Calculated properties

compound & symmetry & case & theory & remark & electron effective mass m* [m_0] & expt. \\
\hline
Y4O4SeTe & C2/m & - & PBE+D3(BJ) & - & 2.61 & - \\
cubic spinel ZnAl$_{2}$S$_{4}$ & - & - & vdW-DF-cx & - & 0.40 & - \\
ordered Sn$_{0.25}$Si$_{0.75}$Se$_{2}$ & P$\bar{4}$ & - & GLLB-SC & - & 0.48 & - \\
ordered K$_{0.5}$Li$_{0.5}$HO & C2 & - & PBE+D3(BJ) & - & 0.55 & - \\
SiO$_{2}$ & Ima2 & - & r2SCAN & - & 0.61 & SiO2 (amorphous): electron mass = 0.5 m_e (film, tunnelling effective mass, thermally grown thin oxide, Fowler-Nordheim tunnelling) \\
ScZnInO4 & R3m & - & LDA & - & 0.33 & - \\
GeWO5 & I4mm & at 2 GPa & PBE & doubtful & 1.12 & - \\
ScInGaN$_{3}$ & Imm2 & - & SCAN & - & 0.22 & - \\
AlBN$_{2}$ & R3m & uniaxially strained by +1% along [0001] & PBEsol & - & 0.42 & - \\
Rb$_{2}$Te & P6$_{3}$/mmc & external pressure of 4.5 GPa & PBE & - & 0.27 & - \\
ordered Ba$_{0.5}$Sr$_{0.5}$TiO$_{3}$ & P4/mmm & - & PBEsol & - & 0.56 & - \\
ordered Hf$_{0.5}$Zr$_{0.25}$Ti$_{0.25}$O$_{2}$ & Pmm2 & external pressure of 3 GPa & r2SCAN & doubtful & 3.32 & - \\
rhombohedral BaTiO3 & R3m & -0.8% biaxial strain in the (10-10) plane & WC & - & 0.68 & unstrained BaTiO3 (phase not stated): electron mass = 10 m_e (smallest effective mass, slightly oxygen-deficient) \\
LaLuScAlO$_{6}$ & R3 & - & r2SCAN & - & 0.77 & - \\
ordered W$_{0.25}$Mo$_{0.75}$SSe & Pm & (001)-plane biaxial strain: +1% & rev-vdW-DF2 & - & 0.68 & - \\
Cs$_{3}$Cl$_{2}$Br & P$\bar{6}$m2 & - & r2SCAN & - & 0.42 & - \\